DFT results

formula  symmetry  method  ΔE_mix vs. Fm3̄m Pd and Fm3̄m Ir [meV atom⁻¹]
Ir-Pd compound IrPd  P4/mmm, #123  PET-OMat-S (machine-learned potential)  170.7